Task: estimate the r2SCAN on r2SCAN+rVV10 geometries result for a Mn atom (in C5H5Mn; bonded to 5 C, and to 2 O of the surface) of the adsorbed product of the step O-H* + MnCp2 → O-Mn(C5H5)* + CpH on α-cristobalite SiO2(101) surface with 4.9 single silanol groups per nm² (surface coverage 0.61 nm⁻²) (remark: the product may have lower forms).
Answer: Bader charge on Mn in the ground state 1.38 e and ground-state spin moment localized on Mn 4.22 μB

Q: What does LAK on r2SCAN geometries give for an O atom (bonded to 2 Ga and 1 Zn; 3.63 Å from the defect) at interstitial H (charge -1; as a hydroxyl; nearest metals Ga at 2.3 Å, Zn at 2.5 Å, Ga at 2.7 Å, Zn at 2.8 Å and Ga at 2.9 Å) in non-crystalline Ga-Zn oxide of metal composition Ga:Zn = 2:1 (remark: such values missed their lab check; a learned potential made the glass; metals trap two of the electrons)?
A: The ¹⁷O quadrupole coupling C_Q (eQV_zz/h) is 3.52 MHz.

Q: What does HISS give for oxygen vacancy near the SiO2/GaN(1-100) interface (at a depth of 2.3 Å in amorphous SiO2 from interface 1, 2-fold coordinated by Si) (remark: one site in one model; a metastable level in HSE06; the same calculation in HSE06 missed its lab check)?
A: The ε(+2/+1) − E_VBM, GaN is 2.23 eV and the ε(+1/0) − E_VBM, GaN is 1.30 eV.

Q: What does ωB97M-V//ωB97X-D3(BJ) give for gaseous Mn(CO)2(PH3) (name: dicarbonyl(phosphine)manganese) (remark: not checked against measurements)?
A: The adiabatic ionization energy is 5.55 eV.

Q: What does GGA-PBEsol give for a free-standing 0.73 nm diameter [100] nanowire of Ni (Fm-3m) (14 atoms per repeat, 300 K, current along the wire) (remark: not checked against measurements; a lower magnetic state may have been missed)?
A: The G_ball (ΔE_F = -0.2 eV) is 6.38 G₀, the G_ball (ΔE_F = -0.1 eV) is 6.60 G₀, the G_ball (ΔE_F = +0.1 eV) is 6.68 G₀ and the G_ball (ΔE_F = +0.2 eV) is 5.26 G₀.

Task: estimate the LDA + Kubo-Greenwood on PBEsol geometries result for randomly placed Mg atoms on Al sites in NiAl (Pm-3m) (11.8 per 100 lattice sites, or 24% of the Al sites, atoms at rest, averaged over directions).
Answer: residual electrical resistivity 5.9 μΩ cm and ρ_res/c (c = defect concentration) 0.50 μΩ cm per % of sites

Q: What does r2SCAN meta-GGA give for a substitutional Se on the site of a threefold N with two Al and one Ga neighbours, near the SiO2/polar Al0.25Ga0.75N interface (distance from interface 2 1.0 Å, within Al0.25Ga0.75N, (000-1) N-face in contact with SiO2) (remark: one site in one model; not checked against measurements)?
A: The passivation reaction energy (negative if exothermic) exchanging atoms with trigonal Se and N2 molecules (Fermi level at mid-gap of Al0.25Ga0.75N) is 0.10 eV.

Task: estimate the GGA-PBEsol result for a single adatom of W on Cu(100) with one quarter of its top-layer sites taken by Pt (remark: the same calculation in r2SCAN+rVV10 missed its lab check on metal adatoms; a lower site may have been missed; the adatom is metastable, as it's lower once it enters or rearranges the surface; functionals disagree on its spin; the added element's arrangement is assumed).
Answer: adsorption energy relative to the free atom (negative = bound) -4.799 eV

Task: estimate the LC-ωPBE-D3(BJ)/SMD//B3LYP-D4 result for aqueous-phase scission of the tin–oxygen bond in Sn(OH)3-OSn(OH)3 (a molecular model for SnO2) by H3PO4 (1 M etchant, 2 more waters treated explicitly, bond from the metal to the incoming group forms first) (remark: this method missed its lab check; includes the metal's uptake of water; the metal may hold too few waters; forms with a further bridge, which can be much lower, were left out).
Answer: ΔG of the reactant complex vs. separated reactants (25 °C) -62.2 kJ mol⁻¹, relative Gibbs energy of TS1 (Sn-O bond forming and H transfer, 25 °C, separated reactants taken as zero) -49.0 kJ mol⁻¹, ΔG of the first intermediate (bond unbroken, new non-aqua ligand on the metal) vs. separated reactants at 25 °C -101.8 kJ mol⁻¹, ΔG(IM2) relative to isolated reactants (bond unbroken, new metal-bound group other than H₂O, T = 25 °C) -117.6 kJ mol⁻¹ and free energy of the product complex with respect to the isolated reactants at 25 °C -69.3 kJ mol⁻¹

Task: estimate the r2SCAN+rVV10 on rescaled r2SCAN geometries result for interstitial Br in TiSi (Pnma) (Br takes a site of Si and pushes that atom out, under 1 bar each of HBr and H2, if no compound forms) (remark: not checked against measurements; the lowest interstitial has a host atom off its site, which may take a high barrier to reach; in the undisturbed crystal it would dissolve less, bind to vacancies more strongly and perhaps move faster; the small cell strains the interstitial, raising its energy).
Answer: common logarithm of the equilibrium Br-to-host atom ratio in solid solution at 100 °C -99.3, common logarithm of the equilibrium Br-to-host atom ratio in solid solution at 400 °C -57.4 and common logarithm of the equilibrium Br-to-host atom ratio in solid solution at 800 °C -37.8

Task: estimate the PBE0-D3(BJ)/SMD//B3LYP-D4 result for the cleavage of the Ge–Ge bond in the Ge cluster model Ge(GeH3)2F-GeH3 by aqueous OH⁻ (1 M etchant, 3 more waters treated explicitly, associative channel) (remark: this method missed its lab check).
Answer: ΔG of the reactant complex vs. separated reactants (25 °C) 28.1 kJ mol⁻¹, Gibbs free energy at 25 °C of adduct intermediate Int1 referenced to the infinitely separated reactants -0.6 kJ mol⁻¹, Gibbs free energy of the second intermediate (bond cleaved, new group on the central atom) relative to the separated reactants at 25 °C 66.4 kJ mol⁻¹, relative Gibbs energy of the third transition state (hydrogen transfer, 25 °C, separated reactants = 0) 82.9 kJ mol⁻¹ and free energy of the product complex with respect to the isolated reactants at 25 °C 20.2 kJ mol⁻¹

Q: What does HISS give for V_O + Cl near the Al2SiO5/GaN(0001) interface (interface 1, GaN (0001) (Ga face)/amorphous Al2SiO5, d = 0.8 Å into the Al2SiO5) (remark: one site in one model; a lower structure may be missing; not checked against measurements)?
A: The E_b vs. free Cl atom (E_F = E_V of GaN, positive when bound) is 0.77 eV and the energy released on binding a free Cl atom with the Fermi level in the middle of the GaN band gap is 2.80 eV.

Task: estimate the r2SCAN ΔSCF on r2SCAN+rVV10 geometries result for a C atom (bonded to 3 H and N; C-N 1.43 Å) of intact adsorbed W(NtBu)2(NMe2)2 on bare C54-TiSi2(001) (coverage 0.64 per nm²) (remark: not checked against measurements; the thin slab distorts; the surface is metastable, as it has a lower form; partly dissociated, with a bond stretched by over 18%; a bond of the surface opens).
Answer: core-level C 1s binding-energy shift (relative to C bonded to 3 H and N in gaseous W(NtBu)2(NMe2)2, after adding the adsorbate-free surface's work function) -1.53 eV, initial-state part of the C 1s shift (relative to C bonded to 3 H and N in gaseous W(NtBu)2(NMe2)2, after adding the adsorbate-free surface's work function) 0.74 eV and final-state (screening) part of the C 1s shift (relative to C bonded to 3 H and N in gaseous W(NtBu)2(NMe2)2, after adding the adsorbate-free surface's work function) -2.27 eV

Q: What does LAK on r2SCAN geometries give for an O atom (bonded to 1 In and 2 Zn at 1.88 to 2.07 Å) in non-crystalline In-Zn oxide of metal composition In:Zn = 1:2 (undefected host, quenched structure no. 6) (remark: such values missed their lab check; a learned potential made the glass)?
A: The ¹⁷O quadrupole coupling C_Q (eQV_zz/h) is 3.71 MHz.

Task: estimate the GGA-PBEsol result for interstitial F in the coincidence interface between Ta-terminated WC-type TaN(0001) and Si-terminated NiSi2(111) (area per solute 0.88 nm², supercell with 7:12 surface cells, rotation angle 10.9°, in-plane strains in TaN of -1% and -1%) (remark: the same calculation in r2SCAN missed its lab check; an idealized interface, with no sites tried inside the TaN; the conductor would break within itself first).
Answer: ΔW_sep per solute atom (Rice-Wang), solute on the NiSi2 fracture surface, negative for embrittlement -2.15 eV

Q: What does PBEsol ΔSCF on r2SCAN+rVV10 geometries give for a surface C atom (bonded to 3 C, and to Mo of the adsorbate; level with the adsorbate-free surface's top heavy atom; one of 2 alike) beside intact adsorbed MoO2Cl2 on bare diamond(100), with symmetric dimers (2×1) (surface coverage 0.99 nm⁻²) (remark: its lab check passed, but had no case like this; partly dissociated, with a bond stretched by over 18%)?
A: The C 1s core ionization energy (relative to the vacuum level of the surface with no adsorbate, calibrated using one experimental peak) is 289.86 eV and the ΔBE(C 1s) vs. the substrate peak is -1.20 eV.